DFT results

HSE06 run on Rb2NbBr5Cl in I4mm finished: calculated energy band gap = 1.53 eV
r²SCAN+U run on Li₅MoO₅ in C2/m finished: net spin moment = 0.00 μB per atom
r2SCAN run on Ti₂Co₅SiB₂ in P4/mbm finished: 2p-projected electron count per B site in the occupied bands = 2.8, barycentre of the filled part of the B 2p band referenced to the Fermi energy = -4.67 eV
r2SCAN run on γ-CuTi-type TiAg finished: average Ti Bader charge = 0.76 e, average Ag Bader charge = -0.74 e
r2SCAN run on Ni9AlAs2 in P4/mmm finished: free-carrier plasma energy without interband screening = 2.35 eV, smallest principal value of unscreened ħω_p = 1.91 eV, position of the lowest plasmon resonance = 18.81 eV, LSPR quality factor −ε′/ε″ (λ = 633 nm) = 0.59, percentage of solar radiation absorbed by an opaque slab = 35 %, VLT (10 nm film) = 21 %
r²SCAN+rVV10 run on C₁₂H₁₆N₆O₆ in P2₁/c finished: electron effective mass for density of states calculations = 4.3 m_0, effective density of states in the conduction band at room temperature = 2.3e+20 cm^-3, CB1–CB2 separation = 0.00 eV, effective mass of a hole (m*h) = 5.7 m_0, hole DOS effective mass = 8.5 m_0, VB effective density of states at room temperature = 6.3e+20 cm^-3
r2SCAN run on PbAsF₅ in P1 finished: effective mass of electrons = 1.60 m_0
r2SCAN run on LaMgCu₂Ge₂ in P3̄m1 finished: free-carrier plasma energy without interband screening = 4.44 eV, smallest principal value of unscreened ħω_p = 4.35 eV, position of the lowest plasmon resonance = 14.38 eV, percentage of solar radiation absorbed by an opaque slab = 49 %, VLT (10 nm film) = 30 %, spectral width of the hyperbolic regime = 0.00 eV
r2SCAN run on Na₆CdO₄ in P4₂/nmc finished: energy separation between the two highest valence bands = 0.00 eV
r²SCAN+rVV10 run on C₈H₈Br₂CoN₂S₂ in C2/c finished: 2p-projected electron count per N site in the occupied bands = 3.8, centre of gravity of the occupied N 2p states with respect to the top of the valence band = -6.79 eV, 1s-projected electron count per H site in the occupied bands = 0.6, centre of gravity of the occupied H 1s states with respect to the top of the valence band = -7.17 eV, 3d-projected electron count per Co site in the occupied bands = 7.4, centre of gravity of the occupied Co 3d states with respect to the top of the valence band = -2.19 eV
r2SCAN run on Ti₂Pd₂Cu₃ in C2/m finished: bulk modulus B0 = 167 GPa
r2SCAN run on Zr₄GaC₂Sb in P6̄m2 finished: barycentre of the filled part of the C 2p band referenced to the Fermi energy = -3.28 eV, 5s-projected electron count per Sb site in the occupied bands = 1.6, barycentre of the filled part of the Sb 5s band referenced to the Fermi energy = -10.02 eV, 5p-projected electron count per Sb site in the occupied bands = 3.5, barycentre of the filled part of the Sb 5p band referenced to the Fermi energy = -3.62 eV
r2SCAN run on orthorhombic antiperovskite Ca₃PN finished: main component Vzz of the EFG tensor at P = 1.27 ×10²¹ V/m², EFG asymmetry parameter η at the P site = 0.97, main component Vzz of the EFG tensor at N = -0.53 ×10²¹ V/m², EFG asymmetry parameter η at the N site = 0.93, magnitude of CQ(N) = 0.261 MHz, maximum nitrogen nuclear quadrupole resonance (NQR) frequency = 0.257 MHz
r2SCAN run on ZrTaSi in Pnma finished: magnitude of CQ(Ta) = 696 MHz, maximum tantalum nuclear quadrupole resonance (NQR) frequency = 145 MHz, main component Vzz of the EFG tensor at Si = -1.48 ×10²¹ V/m², EFG asymmetry parameter η at the Si site = 0.49
r2SCAN run on MgAu₅ in C2/m finished: average Bader volume of Mg = 5.6 Å^3, average Bader volume of Au = 19.8 Å^3
r2SCAN run on Sc₅Si₂Se₂ in Cmce finished: average Sc Bader charge = 1.43 e, average Si Bader charge = -2.00 e, average Se Bader charge = -1.58 e
r²SCAN+rVV10 run on CdSnAsP in Cc finished: 44 component of the elastic stiffness tensor in Voigt notation = 39.0 GPa, 55 component of the elastic stiffness tensor in Voigt notation = 39.0 GPa, 66 component of the elastic stiffness tensor in Voigt notation = 18.5 GPa, 15 component of the elastic stiffness tensor in Voigt notation = -0.5 GPa, 25 component of the elastic stiffness tensor in Voigt notation = 0.9 GPa, 35 component of the elastic stiffness tensor in Voigt notation = -0.4 GPa
r²SCAN+rVV10 run on C₃₀H₂₄O₄P₂ in P1̄ finished: energy separation between the two highest valence bands = 0.13 eV
r2SCAN run on ZnScAlS₄ in Imma finished: electron effective mass along the b axis = 0.29 m_0, electron mass parallel to the c-axis = 0.47 m_0, effective mass of electrons along the crystallographic a axis = 0.55 m_0
r²SCAN+rVV10 run on NpI₅ in P1̄ finished: 6d-projected electron count per Np site in the occupied bands = 2.4, 5f-projected electron count per Np site in the occupied bands = 4.0, centre of gravity of the occupied Np 5f states with respect to the top of the valence band = -1.13 eV, 5p-projected electron count per I site in the occupied bands = 5.1, centre of gravity of the occupied I 5p states with respect to the top of the valence band = -1.72 eV
r²SCAN+rVV10 run on In₄Se₃S in Pmn2₁ finished: main component Vzz of the EFG tensor at S = -9.12 ×10²¹ V/m², EFG asymmetry parameter η at the S site = 0.61, magnitude of CQ(S) = 15.3 MHz, maximum sulfur nuclear quadrupole resonance (NQR) frequency = 8.11 MHz
r²SCAN with spin–orbit coupling run on Cd₃SeS₂ in Fdd2 finished: spin splitting of the valence band = 0.00 meV, spin-orbit-induced spin splitting in the conduction band = 0.00 meV
r2SCAN run on Sc4AgAl3 in Pmmm finished: average Bader volume of Sc = 12.5 Å^3, average Bader volume of Ag = 26.9 Å^3, average Bader volume of Al = 26.4 Å^3
r2SCAN run on PbCdOS in P6₃mc finished: effective mass of holes in the a–b plane = 1.1 m_0, c-axis hole effective mass = 2.1 m_0
r2SCAN run on Zr₅SnSb₃ in P6₃/mcm finished: ε′(633 nm) = -0.20, Im(ε) at 633 nm = 18
r2SCAN run on ScCr2Al4 in I4/mmm finished: density of states at the Fermi level = 0.41 per eV per atom
r²SCAN+U run on BiFe2CmO6 in Pmc21 finished: shortest Fe–O bond length = 2.01 angstrom, shortest Bi–O bond length = 2.27 angstrom, Cm–O nearest-neighbor distance = 2.33 angstrom
r²SCAN+rVV10 run on ZrSnTe₃ in Pnma finished: average Bader volume of Zr = 15.1 Å^3, average Bader volume of Sn = 29.4 Å^3, average Bader volume of Te = 40.2 Å^3
r2SCAN run on Ti₂Ni₉Al in P4/mmm finished: plasma energy ħω_p = 2.42 eV, r.m.s. Fermi speed = 2.45 ×10⁵ m/s, interconnect figure of merit ρλ = 27.3 ×10⁻¹⁶ Ω m², plasma frequency along the direction where it is lowest = 2.17 eV, maximum plasma frequency = 2.54 eV, resistivity × MFP along the best axis = 24.8 ×10⁻¹⁶ Ω m²
r2SCAN run on Y₅CSe₄ in I4/mmm finished: density of states at the Fermi level = 0.34 per eV per atom
r²SCAN+U run on GaCrSnO₆ in P4₂nm finished: average Bader volume of Ga = 7.0 Å^3, average Bader volume of Cr = 6.4 Å^3, average Bader volume of Sn = 9.7 Å^3, average Bader volume of O = 11.8 Å^3
r2SCAN run on Mg5Au6Sn in Cmmm finished: plasma energy ħω_p = 6.31 eV, r.m.s. Fermi speed = 10.2 ×10⁵ m/s, interconnect figure of merit ρλ = 13.3 ×10⁻¹⁶ Ω m², plasma frequency along the direction where it is lowest = 5.54 eV, maximum plasma frequency = 6.71 eV, resistivity × MFP along the best axis = 11.8 ×10⁻¹⁶ Ω m²